Calculated properties

## p(2×2) asymmetric-dimer reconstruction of clean Ge(100), O atom (bonded to C, and to Ge of the surface; accepting an H bond from O) of intact adsorbed hexafluoroacetylacetone (enol), surface concentration Γ = 0.78 nm⁻²
r2SCAN+rVV10 results
d_O-C: 1.35 Å
distance from adsorbate O to the bonded surface Ge atom: 1.89 Å
r(H···A) as hydrogen-bond acceptor from O–H: 2.11 Å
z coordinate relative to the highest non-hydrogen atom of the slab without adsorbate: 1.3 Å